Simulation summary

La2H5 (space group I41/amd, #141), neutral interstitial C atom, simulation box of 28 atoms / mBEEF / density of states N(E) averaged over approximately EF ± 0.4 eV 0.011 states/eV per atom
Zn4SSe3 (space group Cm, #8), neutral Se monovacancy (site 3 of 3), simulation box of 32 atoms / evGW0@r2SCAN / theoretical largest Eg near the Fermi energy 3.126 eV / theoretical energy separation between the highest filled and lowest empty states 3.126 eV